Simulation summary

PbHgTi₂O₆ (space group R3) by r2SCAN meta-GGA -> formation energy -2.3 eV/atom
Nd₄PdGa₆Al₆ (space group Im3̄m) by r2SCAN meta-GGA -> volume 20 Å³/atom
Al₅BO₅ (space group P3) by DD-r2SCANH -> excess of the least direct gap over the band gap by DD-r2SCANH 0.23 eV
C₂ON₂ (space group Pbcn) by r2SCAN meta-GGA -> formation energy 0.0 eV/atom
Ac2Si2O7 (space group P21/c) by r2SCAN meta-GGA -> density 6.69 g/cm³, energy above competing phases -74 meV/atom, cohesive energy 6.81 eV/atom
CaYHf₂N₄ (space group P2/m) by r2SCAN meta-GGA -> least plasma energy over polarisations 4.72 eV, ratio of the second-greatest to the greatest of the three principal plasma energies 1, share of sunlight that a flat surface absorbs 49 %, transmittance of daylight through a film 10 nm thick 94 %, plasmonic quality −ε1/ε2 at 633 nm 0.00, reflectance at 633 nm 3 %
LaThAs₂ (space group P4/mmm), spin-orbit: if heavy by Ziman's formula (on r2SCAN's electron-phonon coupling, with PBEsol's spin-orbit correction) -> rise of the phonon-limited resistivity with temperature at 300 K in r2SCAN, with any correction for spin-orbit coupling 0.354 % per K
Cs2AgSbSe4 (space group P-1) by r2SCAN+rVV10 -> calculated band gap 1.2 eV